compound  symmetry  method  remark  top optical phonon [cm-1]
YSeCl  #11  r2SCAN+D4  without LO-TO splitting  243